{"compound": "monoclinic hafnia", "space_group": "P2_1/c", "system": "Nb_Hf center, charge -1, spin 1, about C1 symmetry, nucleus: O with 3 Hf at 2.12 to 2.23 Å and 1 Nb at 2.22 Å, 2.22 Å from the atom with the most spin", "method": "PBEsol on HSE06 geometries", "¹⁷O Fermi contact term [MHz]": 0.80, "b(¹⁷O) in A∥ = a + 2b [MHz]": -2.36, "CQ(¹⁷O) [MHz]": -1.11, "N↑ − N↓ in the atom's Voronoi cell [electrons]": 0.063}
{"compound": "α-quartz silica", "space_group": "P3_221", "system": "Fe_i center, charge +2, spin 2, about C1 symmetry, nucleus: O with 2 Si at 1.64 to 1.68 Å and 1 Fe at 2.31 Å, 2.31 Å from the atom with the most spin", "method": "PBEsol on HSE06 geometries", "¹⁷O Fermi contact term [MHz]": -9.88, "b(¹⁷O) in A∥ = a + 2b [MHz]": -1.96, "N↑ − N↓ in the atom's Voronoi cell [electrons]": 0.039}
{"compound": "corundum (aluminum oxide)", "system": "Al_i center, charge 0, spin 1/2, about C3 symmetry, nucleus: O with 4 Al at 1.83 to 2.02 Å, 3.67 Å from the atom with the most spin, mean of 3 alike", "method": "DD-PBE0 on HSE06 geometries", "remark": "the state is in doubt", "¹⁷O Fermi contact term [MHz]": -4.04, "b(¹⁷O) in A∥ = a + 2b [MHz]": -0.38, "CQ(¹⁷O) [MHz]": 2.04, "N↑ − N↓ in the atom's Voronoi cell [electrons]": 0.002}
{"compound": "zinc oxide", "system": "As_O center, charge 0, spin 1/2, about Cs symmetry, nucleus: O with 4 Zn at 1.96 to 1.98 Å, 3.32 Å from the atom with the most spin, mean of 2 alike", "method": "PBEsol on HSE06 geometries", "¹⁷O Fermi contact term [MHz]": -10.3, "b(¹⁷O) in A∥ = a + 2b [MHz]": -5.14, "CQ(¹⁷O) [MHz]": -0.91, "N↑ − N↓ in the atom's Voronoi cell [electrons]": 0.033}
{"compound": "C", "space_group": "Fd-3m", "system": "O on C's site next to a vacancy of C, charge 0, spin 1, about C3v symmetry, nucleus: O with 3 C at 1.53 Å, part of the defect, 2.73 Å from the atom with the most spin", "method": "r2SCAN on HSE06 geometries", "remark": "in a test radical the isotropic part was over 25% off the all-electron value", "¹⁷O Fermi contact term [MHz]": 18.0, "b(¹⁷O) in A∥ = a + 2b [MHz]": -0.40}
{"compound": "rutile germania", "system": "Al_Ge center, charge 0, spin 1/2, about Cs symmetry, nucleus: O with 2 Ge at 1.85 to 1.87 Å and 1 Al at 1.91 Å, 2.66 Å from the atom with the most spin, mean of 2 alike", "method": "HSE06", "¹⁷O Fermi contact term [MHz]": -5.94, "b(¹⁷O) in A∥ = a + 2b [MHz]": -6.61, "CQ(¹⁷O) [MHz]": 6.72, "η": 0.36, "N↑ − N↓ in the atom's Voronoi cell [electrons]": 0.035, "integrated s spin density inside the atomic PAW sphere [electrons]": 0.001}
{"compound": "beta-Ga2O3", "space_group": "C2/m", "system": "C on O's site, charge +1, spin 1/2, on the O site with 3 Ga at a mean 1.87 Å, about Cs symmetry, nucleus: O with 4 Ga at 1.83 to 2.10 Å, 2.72 Å from the atom with the most spin, mean of 2 alike", "method": "DD-PBE0 on HSE06 geometries", "remark": "this charge is never the stable one", "¹⁷O Fermi contact term [MHz]": -13.6, "b(¹⁷O) in A∥ = a + 2b [MHz]": -7.49, "CQ(¹⁷O) [MHz]": -2.57, "N↑ − N↓ in the atom's Voronoi cell [electrons]": 0.042}
{"compound": "hexagonal lanthana", "space_group": "P-3m1", "system": "Al_La center, charge -1, spin 1/2, about Cs symmetry, nucleus: O with 4 La at 2.32 to 2.43 Å, 2.43 Å from the atom with the most spin, mean of 2 alike", "method": "PBEsol on HSE06 geometries", "remark": "the cell is far too small for this state", "¹⁷O Fermi contact term [MHz]": -0.04, "b(¹⁷O) in A∥ = a + 2b [MHz]": -2.96, "CQ(¹⁷O) [MHz]": 0.80, "N↑ − N↓ in the atom's Voronoi cell [electrons]": 0.064}
{"compound": "bixbyite indium(III) oxide", "space_group": "Ia-3", "system": "Cr_In center, charge 0, spin 3/2, on the In site with 6 O at a mean 2.18 Å, about S6 symmetry, nucleus: O with 1 Cr at 2.05 Å and 3 In at 2.16 to 2.23 Å, 2.05 Å from the atom with the most spin, mean of 6 alike", "method": "DD-PBE0 on HSE06 geometries", "¹⁷O Fermi contact term [MHz]": 2.37, "b(¹⁷O) in A∥ = a + 2b [MHz]": 1.15, "CQ(¹⁷O) [MHz]": 1.55, "N↑ − N↓ in the atom's Voronoi cell [electrons]": 0.005}
{"compound": "anatase TiO2", "space_group": "I41/amd", "system": "Cu on Ti's site, charge -2, spin 1/2, about C2v symmetry, nucleus: O with 2 Ti at 1.83 to 1.84 Å and 1 Cu at 2.24 Å, 2.24 Å from the atom with the most spin", "method": "r2SCAN on HSE06 geometries", "remark": "in a test radical the isotropic part was over 25% off the all-electron value", "¹⁷O Fermi contact term [MHz]": -6.09, "b(¹⁷O) in A∥ = a + 2b [MHz]": -3.71}
{"compound": "hafnium silicate", "space_group": "I4_1/amd", "system": "V_O–N_O center, charge +2, spin 1/2, about Cs symmetry, nucleus: O with 1 Si at 1.63 Å and 2 Hf at 2.12 to 2.30 Å, 2.71 Å from the atom with the most spin, mean of 2 alike", "method": "HSE06", "¹⁷O Fermi contact term [MHz]": -12.7, "b(¹⁷O) in A∥ = a + 2b [MHz]": -5.27, "N↑ − N↓ in the atom's Voronoi cell [electrons]": 0.030, "integrated s spin density inside the atomic PAW sphere [electrons]": 0.002, "atomic p spin population ρp (PAW sphere) [electrons]": 0.025}
{"compound": "magnesium oxide", "system": "V_Mg center, charge +2, spin 2, about D4h symmetry, nucleus: O with 6 Mg at 2.08 to 2.14 Å, 2.94 Å from the atom with the most spin, mean of 8 alike", "method": "PBEsol on HSE06 geometries", "remark": "HSE06, which gave the structure, may spread the hole too far; not a gapped ground state in this method", "¹⁷O Fermi contact term [MHz]": -0.27, "b(¹⁷O) in A∥ = a + 2b [MHz]": -1.42, "CQ(¹⁷O) [MHz]": -0.58, "N↑ − N↓ in the atom's Voronoi cell [electrons]": 0.042}